DD-PBE0 on HSE06 geometries predicts that a pair made of an Al-on-Zn substitution and an Ag-on-Zn substitution (AlZn–AgZn) in zincite (zinc(II) oxide) (charge +1, spin 1/2, about C1 symmetry, nucleus: Zn with 4 O at 1.95 to 2.03 Å, 3.35 Å from the atom with the most spin) has a zinc-67 nuclear quadrupole coupling constant (NQCC) of 8.21 MHz and an atomic spin population (Voronoi partitioning) of 0.005 electrons.